Computed values

r2SCAN predicts that the (10-10) surface of NaGeSb (P63mc) (7.0 Å film) has an E$_{vac}$ − E$_{CBM}$ of 3.4 eV.
HSE06 gives La2CuCoGe4 (Pm) a calculated E$_g$ of 0.0 eV.